KPH2 in Imm2, orthorhombic by DFT-r2SCAN -> static ε_r 5.8
BaSr3N2Cl2 in R3m by r2SCAN+rVV10 -> magnetization M 0.00 μB per atom
Sr2PdC3 in P2/m, monoclinic by DFT-r2SCAN -> formation energy per atom -0.19 eV/atom
Sc2TeSe in P-6m2, hexagonal by DFT-PBEsol -> resistivity of a square wire of width 8 nm at 300 K 53.9 μΩ cm
Na3LiBe2F8 in P21/m, monoclinic, element: Li by a learned potential, harmonic, on a structure that the potential relaxed and DFT didn't -> lowest Γ-point optical phonon frequency from a machine-learned potential (negative if imaginary) -118 cm⁻¹, highest zone-centre mode wavenumber from an ML force field neglecting LO/TO splitting 897 cm⁻¹, lowest vibrational wavenumber among modes that double the unit cell (machine-learned force field, negative when imaginary) -118 cm⁻¹, frequency of the most unstable phonon mode with a machine-learned interatomic potential (negative, or 0 if all modes are stable) -118 cm⁻¹, upper limit of the phonon spectrum predicted by an ML potential 980 cm⁻¹
LiMg4Au5Ge5 in Imm2, orthorhombic by r2SCAN, from the optical spectrum -> ω_p,intra 5.98 eV
LiLaBi2 in P4/nmm, tetragonal by r2SCAN+rVV10 -> magnetization M 0.00 μB per atom
YCu2Si2 in I4/mmm, tetragonal by DFT-PBEsol -> ρ_ph(300 K) along the most conductive axis 8.67 μΩ cm, ρ_max/ρ_min over crystal directions 1.10, resistivity of a square wire of width 8 nm at 300 K 25.7 μΩ cm
TlAuGe2Br4 in I4/mcm, tetragonal by r2SCAN+rVV10 -> theoretical density 6.53 g/cm^3, energy of cohesion 2.95 eV/atom, Fermi-level density of states 0.011 per eV per atom
scandium niobate in C2, monoclinic by DFT-r2SCAN -> formation energy per atom -3.32 eV/atom
strontium hydroxide in P-3m1, trigonal by the Bethe-Salpeter equation (on r2SCAN's bands) -> Bethe-Salpeter binding energy E_b of the first singlet exciton 0.978 eV, E(first bright exciton) − E(S_1) 0.000 meV, energy of the first non-dark singlet exciton relative to the lowest singlet 0.000 meV, total oscillator strength per unit volume of the lowest-energy bright exciton 4.39 per nm³, lowest bright exciton oscillator strength for optimally polarised light 6.6 per nm³, ΔE_ST 201.2 meV
S3O8 in P1 by DFT-HSE06 -> computed E_g (direct) 6.13 eV
CrB-type strontium monosilicide in Cmcm, orthorhombic by DFT-r2SCAN -> theoretical density 3.47 g/cm^3, ΔE vs. competing phases -50 meV per atom, energy of cohesion 3.78 eV/atom, Fermi-level density of states 0.28 per eV per atom [measured: density 3.39 g/cm³ (CrB type (CaSi isotype), single crystal)]
K2In2Al3F13 in P2/m, monoclinic by r2SCAN+rVV10 -> volume per atom 15.0 Å^3/atom
LuYBi2 in R-3m, rhombohedral by DFT-r2SCAN -> volume per atom 30.7 Å^3/atom
RbNa2Ag3Sb2 in R-3m, rhombohedral, temperature: 300 by Boltzmann equation in PET-MAD, on a structure that the potential relaxed and DFT didn't -> relative coherence contribution to the lattice thermal conductivity at 300 K (BTE, machine-learned potential) 15 %, fraction of the scattering of heat-carrying phonons arising from four-phonon (4ph) processes at 300 K in a Boltzmann transport calculation with a machine learning interatomic potential (MLIP) 13 %, MFP below which phonons contribute 50% of κ_lat at 300 K (ML potential, BTE) 9.3 nm
CaHf2N3 in P63/mmc, hexagonal by DFT-PBEsol -> formation energy per atom -1.77 eV/atom
M-yttrium tantalate by r2SCAN+rVV10 -> lowest optical phonon frequency 117 cm⁻¹, maximum zone-center phonon frequency with LO-TO splitting 839 cm⁻¹, combined spectral width of the hyperbolic regions 549 cm⁻¹, lowest IR-active phonon frequency 166 cm⁻¹
CdInGaS4 in R3m, rhombohedral by DFT-r2SCAN -> clamped-ion permittivity ε_∞ computed with the r2SCAN functional 5.92
tritin tetroxide in P21/c, monoclinic by DFT-HSE06 -> computed E_g (direct) 2.76 eV
Li6BeO4 in Fd-3m, cubic, temperature: 300, bands: hse06, carriers: holes, doping: 19 by phonons at Γ and the response to a field (r2SCAN) -> static permittivity entered in the AMSET transport calculation 6.6, effective polar-optical-phonon (POP) energy 97 meV
KAlS2 in Pna21, orthorhombic by DFT-r2SCAN -> theoretical density 2.13 g/cm^3, ΔE vs. competing phases 68 meV per atom, energy of cohesion 4.05 eV/atom
Sc2RuPt in Fm-3m, cubic by DFT-PBEsol -> resistivity of a square wire of width 8 nm at 300 K 23.9 μΩ cm
ScTi2B4C in R-3m, rhombohedral by DFT-PBEsol -> theoretical density 4.38 g/cm^3, Fermi-level density of states 0.22 per eV per atom
silver nitrate in R3m, rhombohedral, wavelength: 800 by crystal optics for second-harmonic generation (r2SCAN+rVV10's bands, shifted to HSE06's gap) -> birefringent walk-off at the best phase-matching orientation for a 800 nm pump 11.0 °, birefringence (λ = 800 nm) 0.290, minimum phase-matchable second-harmonic wavelength λ_SH 377 nm
LiRhSeS in P3m1, temperature: 300, bands: hse06, carriers: holes, doping: 19 by phonons at Γ and the response to a field (r2SCAN) -> static permittivity entered in the AMSET transport calculation 17.9, effective polar-optical-phonon (POP) energy 39 meV
LiLu3SiS7 in P63 by r2SCAN+rVV10 -> theoretical density 5.73 g/cm^3, energy of cohesion 5.33 eV/atom
SrPt2Al2 in I4/mmm by r2SCAN, for the best-conducting or the mean polarisation -> lowest plasmon resonance energy (max-conductivity or avg. polarization) 13.33 eV
Pt3HgGa2 in P6/mmm, hexagonal by DFT-r2SCAN -> theoretical density 14.01 g/cm^3, energy of cohesion 4.37 eV/atom, Fermi-level density of states 0.289 per eV per atom
KCuO in Cmcm, orthorhombic by DFT-HSE06 -> computed band gap E_g 2.56 eV
KNb2O5 in Cmmm by DFT-r2SCAN -> optical transmission window width above the lowest-energy plasmon 1.66 eV, hyperbolic bandwidth 0.55 eV, CIELAB chroma C*_ab 24, L* colour parameter 35, a* (redness/greenness) 22, yellowness (b*) -9
Nb8Pd in Fmmm, orthorhombic by r2SCAN+rVV10 -> volume per atom 17.5 Å^3/atom